Calculated properties

Within r2SCAN+U, monoclinic MgVP₂O₇ (space group C2) is found to have a volume of 10.9 Å³/atom.

monoclinic terbium zinc manganese oxide Tb₂ZnMnO₆ (space group P2₁/c) was studied in r2SCAN+U, where its volume equals 11.1 Å³/atom.

Within r²SCAN, Ba2NdIrO6 (space group Fm-3m) is found to have a volume of 15.5 Å³/atom.

Rb2Se2 (space group P-62m) was studied in r2SCAN+rVV10, where its volume equals 38.1 Å³/atom.

triclinic ytterbium bismuth oxide Yb₄Bi₃O₁₂ (space group P1) was studied in r²SCAN, where its volume equals 13.9 Å³/atom.

Within r²SCAN, hexagonal Mg₅Ga intermetallic (space group P6̄m2) is found to have a volume of 21.5 Å³/atom.

tetragonal cesium silver nickel chloride Cs₂AgNiCl₆ (space group I4/mmm) was studied in r2SCAN+U+rVV10, where its volume equals 25.6 Å³/atom.

orthorhombic scandium gold carbide Sc₄AuC₂ (space group Cmcm) was studied in r²SCAN, where its volume equals 16.6 Å³/atom.

Within r2SCAN+rVV10, Li3Ca3Bi2Sb (space group P-62m) is found to have a volume of 25.8 Å³/atom.

trigonal ruthenium phosphide Ru₃P₂ (space group P3̄m1) was studied in r²SCAN, where its volume equals 13.8 Å³/atom.

PtZn4 (space group I4/m) was studied in r²SCAN, where its volume equals 14.0 Å³/atom.

Within r²SCAN, orthorhombic CaMg₇Cu₅ intermetallic (space group Imm2) is found to have a volume of 17.7 Å³/atom.